Computed values

We ran r2SCAN+rVV10 on Cs3Bi2NpS6 (space group C2/m) and found that its electron DOS mass mde is 1.0 m0, its effective density of states at the conduction band edge at 300 K is 2.5e+19 per cm³, its energy distance to the next-lowest conduction band with the same spin orientation is 0.42 eV, its mh* (DOS) is 17 m0, its effective valence band density of states (300 K) is 1.7e+21 per cm³ and its spacing between the uppermost valence band and the next one of like spin is 0.12 eV.